* single-layer SnTe with the SnS-type structure, in a form that is relaxed from a start with the two planes slid opposite ways, and the metals close together between the chalcogens, on the polar form's lattice: r2SCAN+rVV10 (remark: not checked against measurements) total-energy difference E − E(polar) 154.03 meV per 4-atom cell
* single-layer GeS with the SnS-type structure, at -4% biaxial strain, in a form that is relaxed from a start with the two planes slid opposite ways, and the metals close together between the chalcogens, on the polar form's lattice: LDA (remark: not checked against measurements) total-energy difference E − E(polar) 102.98 meV per 4-atom cell
* SnGeSeTe monolayer of the SnS structure type whose top side carries Ge and Te and whose bottom side carries Sn and Se, in a form that is relaxed from a start with the two planes slid opposite ways, and the metals close together between the chalcogens, on the polar form's lattice: LDA (remark: not checked against measurements) total-energy difference E − E(polar) 233.82 meV per 4-atom cell
* an SnS-type monolayer of Sn2SSe (Sn and S above, Sn and Se below), in a form with no polar shift, on the polar form's lattice: HSE06 on r2SCAN+rVV10 geometries (remark: not checked against measurements) total-energy difference E − E(polar) 130.19 meV per 4-atom cell